First-principles data

Calculations on orthorhombic Mg2GaPN4 in Pmn2_1, no. 31 with a calculation of effective masses (r2SCAN on HSE06's structure, without spin-orbit coupling) yield a holes' distance to the next band at their edge of 0.55 eV.
Calculations on Bi4GeS7 in P-3m1 with r²SCAN yield a holes' distance to the next band at their edge of 0.24 eV.
Calculations on monoclinic bismuth dioxide in C2/c, no. 15 with r²SCAN yield a holes' distance to the next band at their edge of 0.56 eV.